First-principles data

Q: What does r2SCAN+rVV10 give for AsGe7 (#164)?
A: The magnetic moment per atom is 0.0 μB/atom.

Q: What does DFT-r2SCAN give for Hf2N2Se(01-11) (#164)?
A: The surface energy per unit area is 1.0 J m-2.

Q: What does DFT-r2SCAN give for N10Na2Zr7 (#11)?
A: The V/N is 13 A^3/atom.

Task: estimate the DFT-PBEsol result for KHf2S4 (P21/m).
Answer: V/N 24 A^3/atom

Q: What does DFT-r2SCAN give for Ir3Y4 (#220)?
A: The magnetic moment per atom is 0.0 μB/atom.

Q: What does DFT-r2SCAN give for S38Ta7V12W (#143)?
A: The V/N is 19 A^3/atom.

Task: estimate the DFT-r2SCAN result for the (131) surface of Mg6Se5S (C2/m).
Answer: surface energy per unit area 0.4 J m-2

Task: estimate the r2SCAN+rVV10 result for PbCd2Br6 (R-3m).
Answer: G-modulus 9 GPa and modulus of elasticity 23 GPa

Task: estimate the DFT-r2SCAN result for CaGa6Ni4(11-20) (#187) (no spin).
Answer: work function φ 4.2 eV

Task: estimate the DFT-r2SCAN result for Sm4RhSn4 (C2/m).
Answer: V/N 27 A^3/atom

Q: What does r2SCAN+U give for norbergite-type BFe3O6?
A: The magnetic moment per atom is 0.0 μB/atom.

Task: estimate the DFT-r2SCAN result for AlBe2LiTe4 (#121).
Answer: calculated density 4.51 g/cm³, signed distance to the hull of all other phases (positive above) 43 meV atom⁻¹ and cohesive energy 3.35 eV/atom

Task: estimate the DFT-r2SCAN result for FeSi2Ti (#55) (no spin).
Answer: calculated density 5.25 g/cm³, cohesive energy 5.22 eV/atom and total density of states (TDOS) at E_F 0.62 per eV per atom

Task: estimate the DFT-r2SCAN result for TlNbO4 (C2/c).
Answer: formation energy -2.0 eV/atom

Q: What does r2SCAN+rVV10 give for GeSnSr (#156)?
A: The V/N is 29 A^3/atom.

Q: What does r2SCAN+rVV10 give for In2KNaTe4 (#124)?
A: The magnetic moment per atom is 0.0 μB/atom.

Q: What does r2SCAN+rVV10 give for GaS15Se3TaW8 (#164)?
A: The formation energy is -0.9 eV/atom.

Q: What does G0W0 with spin-orbit coupling give for Ag2Hg2SiSeS4 (C2)?
A: The calculated band-gap energy is 1.4 eV.

Q: What does DFT-r2SCAN give for ReOs3Ir3 (P63/m)?
A: The V/N is 14 A^3/atom.

Task: estimate the BEEF-vdW, on RPBE's structures result for MgPt2Sn3(101) (#115) (slab: large).
Answer: BEEF-vdW oxygen adsorption energy E_ads 0.40 eV, BEEF-vdW-computed energy of adsorption for CO -0.83 eV and BEEF-vdW adsorption energy difference E_ads(O) − E_ads(CO) 1.23 eV

Q: What does DFT-r2SCAN give for GeNi6Si(112) (#123) (remark: on (112), C nearest to Ni, O to Si)?
A: The E_a(CO2(g) dissociative adsorption, r2SCAN) is 0.67 eV.

Q: What does r2SCAN+U+rVV10 give for Cu3O6SnTl2 (#164)?
A: The compression modulus is 49 GPa.

Task: estimate the DFT-HSE06 result for In2Rb2SeTe3 (#42).
Answer: calculated minimum vertical gap between the valence and conduction bands 2.48 eV and bandgap calculated with spin–orbit coupling (SOC) 1.90 eV

Task: estimate the DFT-r2SCAN result for La2Ni2Se(10-17) (#166).
Answer: surface energy per unit area 1.0 J m-2